DFT results

We ran r²SCAN + dilute-defect thermodynamics with r²SCAN vibrations on an Al interstitial (Alᵢ) in Al₂Y (#227) (non-split, open-site interstitial, lowest E_f of those found) (remark: not checked against measurements) and found that its log10 of the equilibrium concentration per lattice site at 400 °C (stoichiometric crystal) is -26.8, its log10 of the equilibrium concentration per lattice site at 400 °C (0.2 at.% excess Al) is -23.5 and its log10 of the equilibrium concentration per lattice site at 400 °C (0.2 at.% excess Y) is -30.3.